Calculated properties

## TiTl2O3 (No. 63), (110) slab
r2SCAN results
surface energy σ: 0.17 J/m²

## Al3GaN4 (No. 31), (210) slab
r2SCAN+rVV10 results
surface energy σ: 2.47 J/m²

## BaReO3 (P63/mmc), (11-26) surface
r2SCAN results
surface energy σ: 1.31 J/m²

## Ti10O19 (P-1), (010) surface
r2SCAN results
surface energy σ: 1.11 J/m²